When the (110) facet of TiRuIrAl intermetallic [#216] (10.7 Å film) is calculated with HSE06 (remark: doubtful: it includes the strain energy of another functional's geometry), the specific surface energy is 3.1 J m⁻².
We ran r²SCAN on the (100) surface of InAl4PSb4 [I-4] (9.6 Å film) and found that its specific surface energy is 1.0 J m⁻².
We ran PBEsol on the (010) facet of cesium rubidium gold phosphide (CsRbAuP) [#40] (19.0 Å film) and found that its specific surface energy is 0.5 J m⁻².
We ran HSEsol on the (110) facet of Y₂RuNi intermetallic [#225] (4.7 Å film) (remark: doubtful: it includes the strain energy of another functional's geometry) and found that its specific surface energy is 1.4 J m⁻².
When the (100) facet of hafnium copper silicide (HfCuSi₂) [#129] (9.1 Å film) is calculated with LDA (remark: doubtful: it includes the strain energy of another functional's geometry), the specific surface energy is 2.3 J m⁻².
When the (11-20) surface of SrFeO6I [P312] (5.2 Å film) is calculated with PET-OMat-S (machine-learned potential) (remark: not the ground state), the specific surface energy is 1.0 J m⁻².
When the (010) facet of platinum silicide (PtSi₂) [#58] (12.0 Å film) is calculated with PBEsol, the specific surface energy is 1.6 J m⁻².
We ran SevenNet-0 (machine-learned potential) on MgPbSSe (11-20) [#187] (5.9 Å film) and found that its specific surface energy is 0.4 J m⁻².
We ran vdW-DF3-opt2 on the (110) surface of CaMgAgGa [F-43m] (4.9 Å film) (remark: doubtful: it includes the strain energy of another functional's geometry) and found that its specific surface energy is 0.8 J m⁻².
When the (110) surface of MnFe2PtNi2 [P4mm] (5.6 Å film) is calculated with PBEsol (remark: not the ground state), the specific surface energy is 2.4 J m⁻².
When K₂PbSSe (010) [#11] (6.5 Å film) is calculated with optB88-vdW (remark: doubtful: it includes the strain energy of another functional's geometry), the specific surface energy is 0.4 J m⁻².
We ran vdW-DF3-opt2 on the (101) facet of hafnium titanium indium carbide (Hf₂Ti₄In₂C) [#139] (14.7 Å film) (remark: doubtful: it includes the strain energy of another functional's geometry) and found that its specific surface energy is 1.8 J m⁻².
We ran HSE06 on the (100) facet of Ga₈Al₃ intermetallic [#12] (4.3 Å film) (remark: doubtful: it includes the strain energy of another functional's geometry) and found that its specific surface energy is 0.7 J m⁻².
When the (11-20) facet of Co₅Cu₂ intermetallic [#166] (3.7 Å film) is calculated with r2SCAN+rVV10 (remark: doubtful: it includes the strain energy of another functional's geometry), the specific surface energy is 2.6 J m⁻².
When the (010) surface of Ge2Si2C [Cm] (5.4 Å film) is calculated with vdW-DF3-opt1 (remark: doubtful: it includes the strain energy of another functional's geometry), the specific surface energy is 1.4 J m⁻².
We ran PBEsol on the (100) surface of MgY2Ga2 [P4/mbm] (14.6 Å film) and found that its specific surface energy is 1.4 J m⁻².